Within TM, Hf3CrSe8 (space group P-3m1, #164) is found to have a DOS near E_F (about ±0.4 eV) of 0.343 states/eV per atom, an electron spin polarization in an energy window around E_F of 40.01 % and a maximum spin magnetic moment on a single atom of 2.801 μ_B.

Zr2MnCu (space group P4/mmm) (P4/mmm order with 67% unlike pairs) was studied in r²SCAN, where its DOS near E_F (about ±0.4 eV) equals 0.853 states/eV per atom and its energy measured from that of the P4/mmm ordering with an unlike-pair fraction of 33% equals 44.35 meV per atom.

Ta8GaP3 (space group P422, #89) was studied in GGA-PBEsol, where its DOS near E_F (about ±0.4 eV) equals 0.564 states/eV per atom.

GdCoPbSi2 (space group C2, #5) was studied in HISS, where its DOS near E_F (about ±0.4 eV) equals 0.264 states/eV per atom, its electron spin polarization in an energy window around E_F equals 0.99 % and its maximum spin magnetic moment on a single atom equals 7.115 μ_B.

In4Ga2N3As3 (space group P3m1) was studied in GGA-PBEsol, where its DOS near E_F (about ±0.4 eV) equals 0.159 states/eV per atom.

Within DFT-LDA, Si5NbAl2C4 (space group P3m1) is found to have a DOS near E_F (about ±0.4 eV) of 0.284 states/eV per atom.

La4CoPdSn8 (space group Cm, #8) was studied in vdW-DF-cx, where its DOS near E_F (about ±0.4 eV) equals 0.589 states/eV per atom.

Within v2-sregTM, Sn5Se6 (space group R-3m) is found to have a DOS near E_F (about ±0.4 eV) of 0.433 states/eV per atom.

Within GGA-PBEsol, In5GaNAs5 (space group Cm, #8) (at 4 gigapascals) is found to have a DOS near E_F (about ±0.4 eV) of 0.118 states/eV per atom.

Within r²SCAN, Ti6Co4Si3Ge3 (space group Amm2, #38) is found to have a DOS near E_F (about ±0.4 eV) of 0.754 states/eV per atom.

Ta2MoWSi2C6 (space group Cm, #8) ((001) biaxial strain, ε = +1.2%) was studied in r2SCAN+D3(BJ)-ATM, where its DOS near E_F (about ±0.4 eV) equals 0.380 states/eV per atom, its energy relative to the unstrained structure equals 4.148 meV per atom and its ⟨σ_∥⟩ (tension positive) equals 4.444 GPa.

W2Pt2AgAu (space group Imma, #74) was studied in r²SCAN, where its DOS near E_F (about ±0.4 eV) equals 0.405 states/eV per atom.

Within HSE, CmPd3 (space group Pm-3m, #221) is found to have a DOS near E_F (about ±0.4 eV) of 0.232 states/eV per atom and a maximum spin magnetic moment on a single atom of 6.828 μ_B.

Within BEEF-vdW, Pt10InPb (space group Pmmm, #47) is found to have a DOS near E_F (about ±0.4 eV) of 0.918 states/eV per atom.

Within HSE, La3Ag2NiGa2Sn (space group Imm2, #44) is found to have a DOS near E_F (about ±0.4 eV) of 0.516 states/eV per atom.

Within r²SCAN, RbPtO6I (space group P-31m, #162) is found to have a DOS near E_F (about ±0.4 eV) of 0.443 states/eV per atom.

ordered Nb3Mo0.25W0.75 (space group I4/mmm, #139) was studied in N12, where its DOS near E_F (about ±0.4 eV) equals 1.149 states/eV per atom.

Within EV93, CoNiAlSi2 (space group Pm, #6) is found to have a DOS near E_F (about ±0.4 eV) of 0.237 states/eV per atom.

TiCr2AlC2 (space group P63/mmc, #194) (uniaxial strain ∥ [0001]: +2%, transverse dimensions constant) was studied in r²SCAN, where its DOS near E_F (about ±0.4 eV) equals 0.514 states/eV per atom, its electron spin polarization in an energy window around E_F equals 29.02 % and its maximum spin magnetic moment on a single atom equals 1.648 μ_B.

TiTa2NiAl8 (space group Fmmm, #69) (Fmmm-type order, 100% pairs of dissimilar atoms) was studied in r²SCAN, where its DOS near E_F (about ±0.4 eV) equals 0.393 states/eV per atom and its energy relative to the ordered Pmm2 structure equals 17.01 meV per atom.

Within r²SCAN, Ru12AlSi3 (space group P4/mmm, #123) is found to have a DOS near E_F (about ±0.4 eV) of 1.388 states/eV per atom.

Within r²SCAN, SnSi5C3Ge3 (space group P3m1, #156) (remark: doubtful) is found to have a DOS near E_F (about ±0.4 eV) of 0.205 states/eV per atom.

Y3Ni3Cd2N2 (space group R-3m) (on the lattice of Y3Ni3Zn2N2) was studied in GGA-PBEsol, where its DOS near E_F (about ±0.4 eV) equals 0.490 states/eV per atom.

BaSrMg5Au5 (space group Pmmm) was studied in BEEF-vdW, where its DOS near E_F (about ±0.4 eV) equals 0.459 states/eV per atom.

Fe13Ge3 (space group Pm-3m, #221) (uniaxial strain ∥ [110]: +1.5%, transverse dimensions constant) was studied in GGA-PBEsol, where its DOS near E_F (about ±0.4 eV) equals 0.959 states/eV per atom, its electron spin polarization in an energy window around E_F equals -6.50 %, its maximum spin magnetic moment on a single atom equals 2.497 μ_B, its energy relative to the unstrained structure equals 2.536 meV per atom and its tension-positive uniaxial stress equals 4.878 GPa.

Within optPBE-vdW, VCrMo2C2N2 (space group P-3m1) is found to have a DOS near E_F (about ±0.4 eV) of 0.430 states/eV per atom.

Within DFT-LDA, C20H12N4NiS8 (space group P-1, #2) (at 2 gigapascals) is found to have a DOS near E_F (about ±0.4 eV) of 0.106 states/eV per atom and a maximum spin magnetic moment on a single atom of 0.001 μ_B.

Within r²SCAN, Ti3VSi2N2 (space group P-3m1) (on the lattice of Ti3VAl2N2) is found to have a DOS near E_F (about ±0.4 eV) of 0.553 states/eV per atom.

Within SCAN+rVV10, ZrPt3Se6Te2 (space group P3m1) is found to have a DOS near E_F (about ±0.4 eV) of 0.244 states/eV per atom.

Within r2SCAN+D3(BJ)-ATM, Zr5NbC5 (space group C2/m, #12) (uniaxially strained by +1.5% along [001]) is found to have a DOS near E_F (about ±0.4 eV) of 0.313 states/eV per atom, an energy relative to the unstrained structure of 3.415 meV per atom and a tension-positive uniaxial stress of 5.261 GPa.

Within GGA-PBEsol, Mo2WPt6Cu3 (space group Cmmm) (+1% biaxial strain in the (001) plane) is found to have a DOS near E_F (about ±0.4 eV) of 0.544 states/eV per atom, an energy relative to the unstrained structure of 2.911 meV per atom and a ⟨σ_∥⟩ (tension positive) of 3.049 GPa.

Fe5CoNi6 (space group Immm, #71) (at the lattice parameters of Fe5CoPt6) was studied in GGA-PBEsol, where its DOS near E_F (about ±0.4 eV) equals 0.984 states/eV per atom, its electron spin polarization in an energy window around E_F equals -63.49 % and its maximum spin magnetic moment on a single atom equals 2.983 μ_B.